When an O vacancy near an interface of the HfO2/SiO2/Si(001) stack (Si(001)/a-SiO2, lower interface (#4), 0.9 Å into the SiO2, bonded to 2 Si) is calculated with HSE06 (remark: one site in one model; one charge is only metastable; this method missed its lab check), the (+1/0) charge transition level above the Si VBM is -0.88 eV, the trap level depth E_c − E_t for the +1/0 transition, relative to E_c of silicon is 2.01 eV, the (+1/0) charge transition level above the VBM of amorphous HfO2 is 2.34 eV, the (+1/0) charge transition level below the CBM of amorphous HfO2 is 3.22 eV, the (+1/0) charge transition level above the VBM of amorphous SiO2 is 2.91 eV and the (+1/0) charge transition level below the CBM of amorphous SiO2 is 4.57 eV.
When a Si dangling bond (backed by three O) near the interface of SiO2 on Si(001) (model 2) (2.6 Å into the amorphous SiO2 from interface 1) is calculated with HSE06 (remark: one site in one model; its depth differs with its charge; this method missed its lab check), the (+1/0) charge transition level above the Si VBM is 0.01 eV.
We ran HSE06 on a Si dangling bond (backed by two Si and one O) with P in place of the Si near the interface of Al2O3 on Si(001) (at a depth of 0.6 Å in Si, measured from interface 1 between its upper (001) face and Al2O3) (remark: one site in one model; one charge is only metastable; this method missed its lab check) and found that its (+1/0) charge transition level above the Si VBM is -0.27 eV.
When V_O defect in the interface region of HfO2 on Si(001) (0.3 Å into the amorphous HfO2 from interface 1, the upper (001) face of Si against HfO2) is calculated with HISS (remark: one site in one model; one charge is only metastable; the defect moves or rebonds away from this site; a nearby site is lower; the same calculation in HSE06 missed its lab check), the (+1/0) charge transition level above the Si VBM is -0.37 eV.
We ran TASK on V_N defect in the interface region of Si4O5N2 on Si(001) (2.1 Å from interface 1 in a-Si4O5N2, coordinated by 3 Si) (remark: one site in one model; the defect moves or rebonds away from this site; not converged with the cell's size; the same calculation in HSE06 missed its lab check) and found that its (+1/0) charge transition level above the Si VBM is 0.49 eV.
We ran TASK on V_N defect in the interface region of Si3N4 on Si(001) (0.2 Å from interface 2 in a-Si3N4, coordinated by 3 Si) (remark: one site in one model; the same calculation in HSE06 missed its lab check) and found that its (0/-1) charge transition level above the Si VBM is 0.50 eV.